Computed values

ωB97M-V//PBE0-D3(BJ) gives the gas-phase reaction [ZnMe(OMe)]2 → 2 ZnMe(OMe) (remark: not checked against measurements) a Gibbs energy of reaction at 700 K and 1 bar of 31 kJ/mol.
ωB97M-V//PBE0-D3(BJ) gives the gas-phase reaction TaF5(NH3) → TaF5 + NH3 (remark: not checked against measurements) a Gibbs energy of reaction at 700 K and 1 bar of 36 kJ/mol.